Simulation summary

transition-state theory on rev-vdW-DF2//r2SCAN+rVV10 gives the reaction O-H* + MoCl5 → O-MoCl4* + HCl at a full inhibitor layer of ethanol (bound by EtOH + OH* → C2H5O* + H2O; 5.9 per nm²) on amorphous HfO2 with 6.7 OH/nm² (1.19 nm² cell, gas at 10 Pa) (remark: not checked against measurements; from a constrained structure, not a true saddle; one patch of a glass that a learned potential made; with estimated vibrations) a log10 of the net rate per site in s⁻¹, ignoring competing reactions (250 °C) of -7.6, a log10 of the net rate per site in s⁻¹, ignoring competing reactions (400 °C) of -6.4 and a log10 of the net rate per site in s⁻¹, ignoring competing reactions (550 °C) of -5.6.
r2SCAN+rVV10 gives B2H6 adsorbed on Si0.5Ge0.5(100)-(2×1) slab with one Cl adsorbed on each atom of the surface dimers (1.22 nm² cell) (remark: one random arrangement of the alloy) a shortest distance from the molecule's B to the surface's Cl of 3.41 Å.
r2SCAN+rVV10 predicts that Sb_4 cluster adsorbed on a freestanding MoS2 monolayer with a top-side S vacancy concentration of 1/16 (lowest form found, unreacted with the surface) (remark: this method missed its lab check; each separated part has a vacancy of its own) has a binding energy per atom against isolated adatoms (positive if bound) of -0.63 eV, an energy to detach one atom as an isolated adatom of -0.08 eV and an energy to split into adsorbed clusters of 2 and 2 atoms of 0.82 eV.
ωB97M-V//ωB97X-D3(BJ) predicts that gaseous HfCl(NEtMe) (name: chloro(ethylmethylamido)hafnium) (remark: not checked against measurements; the spin-orbit correction may lower a closed shell slightly too much) has an adiabatic ionization energy (the cation is rearranged) of 6.25 eV.
B2GP-PLYP-D3(BJ)//ωB97X-D3(BJ) predicts that dissociative ionization of gaseous Zn(CF3) by electron impact yielding Zn⁺ + CF3 + 2 e⁻ (remark: not checked against measurements) has a thermochemical threshold energy at 0 K of 9.94 eV.
r2SCAN+rVV10 predicts that the band of the symmetric Si-H stretch of SiH3 bonded to Ge (one mode per cell) at the reacting site after the step SiH4(g) → SiH3* + H* (at two bonded surface atoms (bare Ge and bare Ge)) on otherwise H-covered Ge(110) (1.4 nm² cell) (remark: not checked against measurements; this method's intensities are noisy on Si and Ge, and weak ones by twofold or more; the product may have lower forms) has an infrared intensity (per cell, field normal to the surface) of 30 km/mol.
rev-vdW-DF2 gives the reaction Mo(CH2CHCH2)(Cp)* → Mo(CH2CHCH2)* + (Cp)* on Mo(111) (remark: DFT didn't follow the whole path) a Mo-C distance in the transition state (breaking bond) of 2.33 Å, a magnitude of the transition state's imaginary frequency (rigid slab) of 124 cm-1, a net Bader charge on the adsorbate in the transition state of -0.90 e and a zero-point correction to the forward barrier of -0.02 eV.
ωB97M-V//ωB97X-D3(BJ) gives the post-reactive complex in the gas-phase abstraction reaction of H atoms with AlF3 to give AlF2 and HF (doublet) (remark: not checked against measurements) an enthalpy at 298 K relative to the separated reactants of 47.7 kJ/mol.
transition-state theory on ωB97M-V//r2SCAN+rVV10 gives the reaction O-H* + HfCl4 → O-HfCl3* + HCl at a full inhibitor layer of (dimethylamino)trimethylsilane (bound by SiMe3(NMe2) + H* → SiC3H9* + C2H7N; 2.5 per nm²), less one molecule per cell, on amorphous Si2N2O substrate exposing 1.7 NH2, 3.4 OH and 3.4 NH sites per square nanometer (1.18 nm² cell, gas at 10 Pa) (remark: not checked against measurements; its edge-sharing tetrahedra may be unusually reactive; no saddle was found; one patch of a glass that a learned potential made; the products lie above the transition state; the slab has a lower form; with estimated vibrations) a log10 of the net rate per site in s⁻¹, ignoring competing reactions (150 °C) of 3.6, a log10 of the net rate per site in s⁻¹, ignoring competing reactions (250 °C) of 3.2 and a log10 of the net rate per site in s⁻¹, ignoring competing reactions (350 °C) of 2.6.
PBE0-D3(BJ)//ωB97X-D3(BJ) gives gaseous Ge(NH2) (name: amidogermanium) (remark: not checked against measurements) a vertical ionization energy of 6.94 eV, an adiabatic ionization energy of 6.89 eV, an adiabatic electron affinity of 0.28 eV and an anion vertical detachment energy of 0.57 eV.
DFT (PBEsol) gives wurtzite-type Al0.67Sc0.33N with lutetium substituted on 12.5% of the cation sites (stress-free, one quasi-random Al26Sc16Lu6N48 cell) (remark: the same calculation in HSE06 missed its lab check) a theoretical band gap (counting any defect levels) of 2.89 eV.
harmonic transition-state theory on RPBE//rev-vdW-DF2 predicts that the reaction Ir(C2H4)Cl2* → IrCl2* + C2H4* on Ir(111) (remark: a bond is so stretched that an adsorbate may be little more than its pieces) has a log10 of the backward rate constant in s⁻¹ (300 °C, per site at unit coverages) of 5.9.
rev-vdW-DF2 predicts that IrCl(CO)(ads) on IrAl(110) with Al/Ir termination (remark: this method missed its lab check) has a formation energy (against Ir(s), CH4(g), H2O(g), HCl(g) and H2(g)) of 0.71 eV.
LDA on r2SCAN+rVV10 geometries gives a free-standing (001) slab of polar orthorhombic (Pca21) ZrO2 with 4 cation layers (polar axis c, bare, faces named by its polarization as cut) (remark: not checked against measurements) an energy of the crystal that it was cut from relative to the bulk monoclinic (P21/c) phase of 40.1 meV per cation.
r2SCAN on HSE06 geometries gives germanium on the aluminum site in w-AlN (charge 0, spin 1/2, about Cs symmetry, nucleus: Al with 4 N at 1.86 to 1.90 Å, 3.17 Å from the atom with the most spin, mean of 2 alike) (remark: this charge is never the stable one; rough, as it's sensitive to the k-mesh; the isotropic part lacks core polarization) an isotropic ²⁷Al hyperfine coupling a of 12.2 MHz and an axial ²⁷Al hyperfine coupling b (A∥ = a + 2b) of 1.28 MHz.
HSE06 hybrid DFT gives interstitial Al in ZnTe [F-43m] (remark: a lower state may be missing; the guest may have taken a host atom's site; spin-orbit coupling matters here, and is left out; a charge may not be stable; this method missed its lab check) a transition level above valence band (+1/-1) of 2.28 eV and a transition level below conduction band (+1/-1) of 0.04 eV.
scalar-relativistic MP2 gives a two-atom system of uncharged S and Ge in free space (lowest electronic state found, classical scattering by the repulsive part of the potential, by centre-of-mass energy) (remark: not checked against measurements) a momentum-transfer cross section (at 100 eV) of 3.35 Å², a momentum-transfer cross section (at 300 eV) of 1.95 Å², a momentum-transfer cross section (at 1000 eV) of 1.01 Å² and a momentum-transfer cross section (at 3000 eV) of 0.476 Å².
DFT (PBEsol) gives the Ru impurity on the (111) surface of Cu [Fm-3m] (unreconstructed, with the B step (close-packed, with a triangular microfacet), on the vicinal (332) surface with terraces 11.7 Å wide, one Ru per 7.6 Å of step, with Ru in place of a top-layer Cu atom in the terrace's middle) a height above the unrelaxed terrace of -0.06 Å and a shortest Ru-Cu distance of 2.50 Å.
rev-vdW-DF2//r2SCAN+rVV10 gives PhSH adsorbed on α-cristobalite SiO2(101) with 2.4 OSiMe3 and 2.4 OH per nm² (coverage 0.61 per nm², intact) (remark: not checked against measurements; distant slab atoms move, so it may depend on the cell's size; one of several forms of this termination) an adsorption energy (negative if bound) of -0.61 eV.
DFT (PBEsol) predicts that perovskite SrTiO3 with 1 C for Ti in 8 formula units (stress-free, space group P1, pseudocubic axes a ≤ b ≤ c, single domain at 0 K and fixed strain) (remark: the same calculation in r2SCAN+rVV10 missed its lab check; the cell is polar, so this may be a frozen ferroelectric's response; omits the quantum motion that keeps real SrTiO3 non-polar) has a permittivity between fields of ±1 MV/cm (along a) of 114, a polarization induced by 1 MV/cm (along a, in the stiffer sense) of 8.59 μC/cm², an energy density stored at 1 MV/cm (along a, in the stiffer sense) of 3.81 J/cm³, a polarization induced by 1 MV/cm (along a, in the softer sense) of 11.43 μC/cm² and an energy density stored at 1 MV/cm (along a, in the softer sense) of 4.98 J/cm³.
HSE06 on r2SCAN+rVV10 cells predicts that a-GeSe2 (remark: a learned potential made the glass) has a theoretical gap with tail states of 1.75 eV.
harmonic transition-state theory on optB88-vdW//rev-vdW-DF2 predicts that C2H2* → 2 CH* on CHC-precovered Rh(111) (3.0 CHC/nm²) (1.01 nm² cell) (remark: the same calculation in rev-vdW-DF2 missed its lab check on clean surfaces' barriers) has a log10 of the forward rate constant in s⁻¹ (200 °C) of 3.4, a log10 of the forward rate constant in s⁻¹ (300 °C) of 5.1, a log10 of the forward rate constant in s⁻¹ (400 °C) of 6.2 and a log10 of the backward rate constant in s⁻¹ (300 °C, per site at unit coverages) of 0.8.
r2SCAN meta-GGA predicts that an O atom (bonded to 1 In, 1 Ga and 2 Zn; 3.50 Å from the defect) at interstitial H (charge +1; as a hydroxyl; nearest metals Zn at 2.4 Å, Zn at 2.5 Å, In at 2.6 Å, In at 2.8 Å and Ga at 3.3 Å) in a-InGaZnO4 (cooling rate 3 K/ps) (remark: such values missed their lab check; a learned potential made the glass) has a quadrupole coupling C_Q of ¹⁷O of 2.68 MHz and a field-gradient asymmetry η of 0.15.
transition-state theory on optB88-vdW//r2SCAN+rVV10 predicts that the reaction TaCl5 → TaCl4* + Cl* at a full inhibitor layer of aniline (bound by aniline → C6H6N* + ½ H2; 2.0 per nm²) on clean (110) surface of tungsten (1.48 nm² cell, gas at 10 Pa) (remark: not checked against measurements; the inhibitors move aside, over an unknown barrier; with estimated vibrations) has a Arrhenius activation energy of the reaction from the adsorbed state (400 °C) of 0.29 eV, a log10 of the rate constant of the reaction from the adsorbed state in s⁻¹ (400 °C) of 11.0, a log10 of the reverse rate constant in s⁻¹ (400 °C) of 4.5 and a log10 of the reaction probability per collision (400 °C) of 0.0.
r2SCAN-D4//ωB97X-D3(BJ) gives gaseous Pt(MeCp) (name: (methylcyclopentadienyl)platinum) (remark: not checked against measurements) a vertical ionization energy of 7.17 eV, a vertical electron affinity of 1.18 eV and an adiabatic electron affinity (the anion is rearranged) of 1.33 eV.
B2GP-PLYP-D3(BJ)//ωB97X-D3(BJ) gives the gas-phase ion-pair formation e⁻ + SiHMeCl2 → SiHCl2⁻ + CH3⁺ + e⁻ (remark: not checked against measurements) a thermochemical threshold energy at 0 K of 11.40 eV.
HSE06 hybrid DFT gives wz-GaN:Sr,Si with 4.17% Sr and 4.17% Si as percentages of all cation sites (stress-free, one quasi-random Ga44Sr2Si2N48 cell) (remark: the same calculation in r2SCAN+rVV10 missed its lab check) an optical permittivity perpendicular to c of 5.12 and an optical permittivity along c of 5.25.
LAK on r2SCAN geometries predicts that a Zn atom (bonded to 4 O; 3.31 Å from the defect) at an O vacancy (charge 0; the missing O was bonded to 2 Ga and 2 Zn; nearest metals Ga at 1.4 Å, Ga at 1.6 Å, Zn at 2.1 Å, Zn at 2.5 Å and Zn at 3.3 Å) in amorphous oxide with a metal composition of In:Ga:Zn = 1:3:6 (remark: such values missed their lab check; a learned potential made the glass) has a quadrupole coupling C_Q of ⁶⁷Zn of -17.1 MHz.
LAK on r2SCAN geometries gives a Ga atom (bonded to 4 O at 1.81 to 1.87 Å) in amorphous In-Ga-Zn oxide (In:Ga:Zn = 4:2:3) (defect-free, quenched sample 6) (remark: such values missed their lab check; a learned potential made the glass) a quadrupole coupling C_Q of ⁷¹Ga of 12.5 MHz.
r2SCAN meta-GGA predicts that yttrium on the carbon site in 4H-SiC (on the 2a site with 4 Si neighbours at a mean 1.89 Å) has a unpaired electrons (charge +5) of 0.0, a unpaired electrons (charge +4) of 1, a unpaired electrons (charge +3) of 0.0, a unpaired electrons (charge +2) of 1, a unpaired electrons (charge +1) of 0.0 and a unpaired electrons (charge -1) of 0.0.
DFT-LDA predicts that the polar Pca2₁ phase of ZrO2 with 6.25 cat.% La and compensating vacancies on 1.56% of O sites, the La filling adjacent cation planes perpendicular to b in turn (stress-free, Zr30La2O63 cell, uniform polarization reversal with oxygen crossing the cation planes, through Pbcm) (remark: not checked against measurements) has a switching barrier of 132.3 meV per formula unit, an energy of the reversed state relative to the start, with the dopants left in place of -0.2 meV per formula unit and a spontaneous polarization (half the charge switched along c) of 66.1 μC/cm².
rev-vdW-DF2 predicts that I adsorbed on the Si-terminated (112) surface of tetragonal MoSi2 with 14.5 preadsorbed O atoms per nm² (1.24 nm² cell) (remark: the surface itself rearranges; the layer has a lower arrangement that the search missed; may include a further rebuilding of the surface) has a net Bader charge on the adsorbate of -0.50 e, a work function change on adsorption of -0.20 eV and a highest harmonic wavenumber of the adsorbate of 164 cm-1.